{"compound": "β-Si3N4(0001) with 6.0 NH2 and 6.0 NH per nm²", "system": "band of the Si-N stretch of NH2 bonded to Si (one mode per cell) at the reacting site after the step N-H* + SiH3(NiPr2) → N-SiH3* + HNiPr2, 1.5 nm² cell", "method": "rev-vdW-DF2", "remark": "not checked against measurements; the product may have lower forms", "IR intensity per cell with the field normal to the surface [km/mol]": 20}
{"compound": "NF3 on 1 ML CH3-capped Si(111) (one CH3 atop each top Si)", "system": "associative (non-dissociative) adsorption at 0.87 nm⁻²", "method": "r2SCAN+rVV10", "remark": "not checked against measurements", "ΔE_ads (negative means binding) [eV]": -0.15}
{"compound": "one Sc atom on free-standing monolayer h-BN with a 21.8° tilt boundary of pentagons and heptagons, with N-N bonds", "method": "rev-vdW-DF2 on r2SCAN+rVV10 geometries", "remark": "the same calculation in r2SCAN+rVV10 missed its lab check; the highest hop lies on one face, not in the crossing", "energy at the top of the pass-through barrier, relative to the atom far from the sheet [eV]": 0.01, "energy of the penetration transition state referenced to the adatom on the pristine sheet [eV]": 0.55}
{"compound": "pristine (-111) facet of m-ZrO2", "system": "Co atom (in C12H10Co2O6; bonded to 4 C and Co, and to O of the surface) of reacted dicobalt hexacarbonyl tert-butylacetylene (rearranged), θ = 0.75 nm⁻²", "method": "r2SCAN ΔSCF on r2SCAN+rVV10 geometries", "remark": "not checked against measurements; other products may be lower; less sure for a transition metal in a compound", "core-level Co 2p3/2 binding-energy shift (relative to Co bonded to 5 C and Co in gaseous CCTBA) [eV]": -0.35, "initial-state part of the Co 2p3/2 shift (relative to Co bonded to 5 C and Co in gaseous CCTBA) [eV]": 0.60, "final-state (screening) part of the Co 2p3/2 shift (relative to Co bonded to 5 C and Co in gaseous CCTBA) [eV]": -0.95}